Simulation summary

## ordered ZrSi0.5Ge0.5 (100) surface (Pmn2_1), 11.5 Å thick film
PET-MAD-S 1.6 (machine-learned potential) results
E_surf: 1.76 J m-2

## Nb2Mo3 (C2/m)
DFT (LDA) results
DOS near E_F (about ±0.2 eV): 0.555 states/eV per atom

## PbSnSTe (R3m)
DFT-PBE results
atomic volume: 30.0 Å³ per atom

## CdZn5Se5Te (Cm)
PET-OMat-S+D3(BJ) (machine-learned potential) results
modulus of rigidity (Hill average): 23.14 GPa
Young's modulus (Voigt–Reuss–Hill average): 61.19 GPa
ν (Hill average): 0.322

## CuSnP2 (110) surface (I-42d), 5.9 Å thick film
DFT-PBE results
DOS near E_F (about ±0.2 eV): 0.460 states/eV per atom

## RuCoAl2 (P4/mmm)
SevenNet-0 (machine-learned potential) results
elastic stiffness coefficient c44: 72.97 GPa
ν (Hill average): 0.369
speed of sound (longitudinal, polycrystalline): 6.192 km/s
isotropic aggregate V_S: 2.822 km/s
Debye temperature derived from elastic moduli: 406.1 K

## HfTiO4, (001) film, about 7 Å thick (on the ordered crystal's own axes), with Te for the outermost O
DFT-PBEsol results
conduction band minimum below the vacuum level: 4.66 eV

## Hf2Nb2Mo2C5 (Cm)
DFT-PBEsol results
formation energy from the elements: -0.60 eV/atom

## Si3CGe2 (P3m1), Sb_Ge (site 1 of 2), 1 of 8 replaced
DFT-PBEsol results
unit-cell edge length a: 3.668 Å
unit-cell parameter c: 9.106 Å
⟨d_NN⟩ (dopant site, 4-fold coordination): 2.505 Å
lattice volume change on a per-atom basis: 2.392 %

## CdTiCl6 (C2)
PBE+D3(BJ) results
lowest q = 0 optical phonon frequency ν_opt (minus sign if imaginary): 25.82 cm⁻¹

## In5PAs4 (Cm)
WC results
calculated gap between the highest occupied and lowest unoccupied levels: 0.017 eV

## TiCrSb2 (10-10) surface (P-3m1), 14.0 Å thick film
PW91 results
DOS near E_F (about ±0.2 eV): 0.549 states/eV per atom
near-E_F spin polarization: -6.76 %
maximum local spin moment: 3.067 Bohr magnetons